Calculated properties

Si/Ti-terminated Ti₅Si₃(0001) with adsorbed CH₃O
functional: rev-vdW-DF2
remark: this method missed its lab check; the program warned about an electronic state
formation energy E_f with respect to gaseous CH₄, H₂O and H₂: -1.48 eV

WSi₂, (310)-oriented surface, C11b structure, unreconstructed, vicinal to (110)
functional: LDA on rescaled PBEsol geometries
remark: not checked against measurements
γ_surf: 2.90 J/m^2